orthorhombic ZrLa₃As₄ (Cmmm) was studied in r2SCAN+rVV10, where its La 5d orbital occupancy per atom equals 2.0, its La 4f orbital occupancy per atom equals 0.2, its normalized first moment of the occupied La 4f projected density of states about EF equals -1.94 eV, its Zr 4d orbital occupancy per atom equals 2.7, its normalized first moment of the occupied Zr 4d projected density of states about EF equals -2.71 eV and its As 4s orbital occupancy per atom equals 1.5.
tetragonal Ni₂Ti₅Ge (I4/mcm) was studied in DFT (r2SCAN), where its absorptive part of the interband relative permittivity at 3 eV equals 18 and its absorptive part of the interband relative permittivity at 5 eV equals 9.3.
tetragonal ZnNiCaSi₂ (I-4m2) was studied in DFT (r2SCAN), where its unscreened Drude plasma energy equals 4.91 eV, its minimum unscreened plasma energy over polarizations equals 4.80 eV, its lowest plasmon frequency equals 15.73 eV, its fraction of incident sunlight absorbed by an opaque specimen equals 48 %, its T_lum (film thickness 10 nm) equals 35 % and its spectral width of the hyperbolic regime equals 0.00 eV.
hexagonal SnRhLu (P-62m) was studied in DFT (r2SCAN), where its elastic stiffness constant C11 equals 200 GPa, its elastic stiffness constant C12 equals 89.5 GPa, its elastic stiffness constant C13 equals 102 GPa, its elastic stiffness constant C33 equals 135 GPa and its elastic stiffness constant C44 equals 60.9 GPa.
Within DFT (r2SCAN), tetragonal SnZr₂Hf (P4/mmm) is found to have a hafnium electric field gradient (Vzz) of -22.8 ×10²¹ V/m², an EFG asymmetry parameter η at the Hf site of 0.00, a size of the Hf NMR quadrupolar coupling CQ of 1854 MHz, a highest zero-field quadrupole resonance frequency of the Hf nuclei of 397 MHz, a zirconium electric field gradient (Vzz) of -6.94 ×10²¹ V/m² and an EFG asymmetry parameter η at the Zr site of 0.26.
orthorhombic In₃Sr₄Si (Pmm2) was studied in DFT (r2SCAN), where its ρλ along the worst axis equals 408 ×10⁻¹⁶ Ω m².
Within r2SCAN+rVV10 shifted to the HSE06 gap, triclinic C₁₀H₉ClN₂O₆ (P-1) is found to have an energy at which direct absorption first reaches 1 per micrometre of 3.97 eV, a calculated absorption edge offset above Eg of 0.07 eV, an energy at which direct absorption first reaches 10 per micrometre of 4.25 eV, an absorption coefficient at 589 nm from direct transitions of 0.00 per μm and an ideal solar cell efficiency η (thickness L = 0.5 μm, direct absorption) of 0.0 %.
Within r2SCAN+rVV10, hexagonal NaKCs₄Sb₂ (P-6m2) is found to have an energy above the hull (EAH) of 20 meV atom⁻¹, a cohesive energy of 1.91 eV per atom, a crystal density of 3.70 g/cc and an energy of formation including the spin-orbit interaction of -0.566 eV per atom.
La5Sn3S (P63/mcm) was studied in DFT (r2SCAN), where its Fermi-level DOS projected onto La 5d orbitals (per eV per La atom) equals 0.73, its Fermi-level DOS projected onto La 4f orbitals (per eV per La atom) equals 0.051, its Fermi-level DOS projected onto Sn 5s orbitals (per eV per Sn atom) equals 0.007, its Fermi-level DOS projected onto Sn 5p orbitals (per eV per Sn atom) equals 0.092 and its Fermi-level DOS projected onto S 3p orbitals (per eV per S atom) equals 0.029.
orthorhombic AuCuRhMg (Pmmm) was studied in DFT (r2SCAN), where its reflectance at 450 nm equals 51 %, its reflectance at 550 nm equals 54 %, its reflectance at 633 nm equals 59 % and its reflectance at 650 nm equals 60 %.
rhombohedral ScY₃La₄S₈ (R-3m) was studied in DFT (r2SCAN), where its volume per atom equals 23 Å³/atom.
Within DFT (r2SCAN), rhombohedral ZrCe₄O₁₀ (R-3m) is found to have an electron effective mass for density of states calculations of 19 mₑ, an effective density of states at the conduction band edge at room temperature of 2.1e+21 cm⁻³, a splitting between the lowest and second-lowest conduction bands of 0.01 eV, an effective mass of a hole (m*h) of 3.1 mₑ, a density of states effective mass of holes of 5.6 mₑ and a hole effective density of states (Nv) at room temperature of 3.3e+20 cm⁻³.